Calculations on Y5Si3 in P63/mcm with PBEsol yield a density of states within about 0.4 eV of the Fermi level of 0.677 states/eV per atom.
With PBE, we obtain for Mn4ZnO8 in C2/m, No. 12 (+1.6% (001) biaxial strain) a density of states within about 0.4 eV of the Fermi level of 0.324 states/eV per atom, a spin polarisation near the Fermi level of 47.33 %, a largest spin moment on one atom of 3.461 μB and a mean in-plane stress, positive in tension of 4.362 GPa.
Calculations on Al8O8TeSe3 in C2/m, No. 12 (pressure: 7.5 GPa) with PBE (remark: doubtful) yield a density of states within about 0.4 eV of the Fermi level of 0.043 states/eV per atom.
Calculations on Sn2Si5C2Ge5 in R3m, No. 160 (under uniaxial strain of +2% in the [0001] direction) with PBE yield a density of states within about 0.4 eV of the Fermi level of 0.133 states/eV per atom, an energy relative to the unstrained cell of 4.171 meV/atom and a uniaxial stress, positive in tension of 3.206 GPa.
Calculations on Ti5SnN6 in C2/m, No. 12 (+1.5% (001) biaxial strain) with LDA yield a density of states within about 0.4 eV of the Fermi level of 0.482 states/eV per atom.
With r2SCAN, we obtain for AlB2As3 in P-6m2, No. 187 a density of states within about 0.4 eV of the Fermi level of 0.246 states/eV per atom.
With r²SCAN+rVV10, we obtain for ZrHfMo4N6 in P-3m1, No. 164 a density of states within about 0.4 eV of the Fermi level of 0.327 states/eV per atom.
With PBE, we obtain for CsBa2 in P6_3/mmc, No. 194 (lattice fixed to that of CsK2) a density of states within about 0.4 eV of the Fermi level of 1.568 states/eV per atom.